Simulation summary

Formula & Symmetry & Case & Theory & Remark & Result \\
\hline
bare NiAl(110) surface & - & N atom (bonded to 2 C and Al) of intact adsorbed Al(NMe2)3, at a coverage of 1.08/nm² & PBEsol ΔSCF on r2SCAN+rVV10 geometries & its lab check passed, but had no case like this; the hole is probably overscreened in this small cell & core-level N 1s binding energy (from the Fermi level, calibrated to one measured line) 397.73 eV \\
reaction Ti(CH3CH(CH3)O)2* + H* → Ti(CH3CH(CH3)O)* + CH3CH(CH3)OH* on Al-terminated Al3Ti(110) & - & - & optB88-vdW//rev-vdW-DF2 & the same calculation in rev-vdW-DF2 missed its lab check; the saddle is only one stage's, and another may be higher; DFT didn't follow the whole path & activation barrier from the separately adsorbed reactants 2.17 eV \\
the reaction N2O* → NO* + N* on Ru(0001) & - & - & optB88-vdW//rev-vdW-DF2 & the same calculation in rev-vdW-DF2 missed its lab check & activation barrier from the adsorbed reactant 0.07 eV; energy of the transition state relative to the gas-phase reactant -1.15 eV \\
a shorted capacitor of polar (Pca21) Hf0.5Zr0.5O2 (001) between Ti-ended TiN(111) electrodes & - & 8 cation planes thick, ordered alloy, rock-salt TiN strained to fit the film, abrupt single-domain model, polarization counted from cubic fluorite, polarized from bottom to top, with one O vacancy in the outermost layer at the top interface, one per 79 Å², neutral cell & r2SCAN+rVV10 & not checked against measurements; the film became distorted at an interface & vacancy formation energy (relative to O2 at 0 K, uncorrected) 5.64 eV; number of electrons that the defect gives the bottom electrode's own atoms (Bader) 0.01; number of electrons that the defect gives the top electrode's own atoms (Bader) 0.69 \\
gas-phase dissociative ionization e⁻ + CuCl(C2Me2) → Cu(C2Me2)⁺ + Cl + 2 e⁻ & - & C2Me2: 2-butyne & PBE0-D3(BJ)//ωB97X-D3(BJ) & not checked against measurements & thermochemical threshold energy at 0 K 10.70 eV \\
gas-phase reaction Sc(NHMe)3 → ScH(NHMe)2 + HN=CH2 & - & - & transition-state theory on ωB97M-V//PBE0-D3(BJ) & not checked against measurements; the saddle lies below the separated products & log10 of the high-pressure rate constant in s⁻¹ (200 °C) -4.5; log10 of the high-pressure rate constant in s⁻¹ (300 °C) -0.5; log10 of the high-pressure rate constant in s⁻¹ (400 °C) 2.3 \\
gas-phase reaction CH3C(O)OH + cyclo[CH2SiH2CH2SiH2] → CH3SiH2CH2SiH2OC(CH3)O & - & second reactant: a molecular model of a carbosilane ring of two Si; surface modeled: a low-k organosilicate & PW6B95-D3(BJ)//ωB97X-D3(BJ) & not checked against measurements & reaction enthalpy at 298 K -168.5 kJ/mol \\
monoclinic HfO2 & - & nitrogen–silicon defect pair (N_i–Si_Hf), most stable geometry for each charge state & DD-r2SCAN & not checked against measurements & lowest principal value of the elastic dipole (positive if it expands the crystal) (charge -1, Fermi level at the valence band top) 1.5 eV; middle principal value of the elastic dipole (positive if it expands the crystal) (charge -1, Fermi level at the valence band top) 12.6 eV; highest principal value of the elastic dipole (positive if it expands the crystal) (charge -1, Fermi level at the valence band top) 22.9 eV \\
Si & - & tantalum interstitial defect, charge 0, spin 1/2, about C3v symmetry, nucleus: Si with 4 Si at 2.35 to 2.36 Å, 6.09 Å from the atom with the most spin, mean of 6 alike & PBEsol on HSE06 geometries & sensitive to the k-mesh & net spin on the atom (in its Voronoi cell) 0.006 electrons \\
B-doped SiGe (F-43m, 6.25% of Ge sites substituted, 1.5×10²¹ cm⁻³) & - & periodically doped ordered alloy, neutral impurities, r2SCAN cell parameters from before doping, excluding SOC & TASK on r2SCAN geometries & not checked against measurements & number of free holes per dopant 1 \\
zinc-blende GeSi & F-43m & lanthanum-on-germanium substitution, dopant-favourable growth limit, (Δμ_La, Δμ_Ge) = (-2.26, 0) eV with respect to the elements & r2SCAN with HSE06 band edges & not converged with the cell's size; the defect may not keep this charge in a larger cell; not checked against measurements & formation energy with Fermi level at valence band top (charge -2) 6.79 eV \\
amorphous In-Ga-Zn-O (In:Ga:Zn = 2:1:2) & - & O atom (bonded to 1 In and 2 Zn; to 1 In, 1 Ga and 2 Zn without the defect; 3.90 Å from the defect) at an O vacancy (charge +2; the missing O was bonded to 2 In and 1 Zn; nearest metals In at 2.1 Å, In at 2.4 Å, Zn at 2.7 Å, Ga at 3.1 Å and Zn at 3.4 Å) & r²SCAN & such values missed their lab check; a learned potential made the glass & quadrupole coupling C_Q of ¹⁷O 3.18 MHz; field-gradient asymmetry η 0.61 \\
third transition state in the aqueous cleavage of the Ti-O bond of TiF3-OTi(OH)3 (a cluster model of TiO2) by F⁻ & - & 3 further explicit waters, etchant at 1 mol/L, a path on which the metal first binds the new group; at this point: Ti-O breaks & ωB97M-V/SMD//B3LYP-D4 & - & Ti-O Wiberg bond order (bond to the leaving group) 0.04; intrinsic atomic orbital charge on the central Ti 1.64 e; intrinsic atomic orbital charge on the leaving O -0.78 e \\
perovskite SrTiO3 with 1 Na for Sr and 1 F for O in 4 formula units & - & lowest arrangement found, stress-free, space group Cm & r2SCAN+rVV10 & not checked against measurements & effective coordination number of Na 10.3; largest displacement of Na from its ideal site 0.12 Å; mean bond length of Ti 1.932 Å; shortest bond of Ti 1.853 Å; effective coordination number of Ti 5.6; largest displacement of Ti from its ideal site 0.17 Å \\
cubic Sc2O3 & Ia-3 & interstitial Al & DD-RSH-CAM & a lower state may be missing; the host's gap may be too wide; this method missed its lab check & transition level above valence band (+3/0) 5.67 eV; transition level below conduction band (+3/0) 1.60 eV; transition level above valence band (0/-1) 6.78 eV; transition level below conduction band (0/-1) 0.49 eV \\
reaction Sc(CH3CH(CH2)CH3)Cl2* → Sc(CH3C(CH2)CH3)Cl2* + H* on Al/Sc-terminated Al3Sc(111) & - & - & RPBE//rev-vdW-DF2 & this method puts whole depositions too far uphill & reaction energy (each species adsorbed separately) -0.10 eV \\